Formula, Space group, Theory, Theoretical min. direct gap minus Eg (TASK mGGA) [eV]
orthorhombic Y₄Mo₄O₁₁, Pbam, TASK, 0.00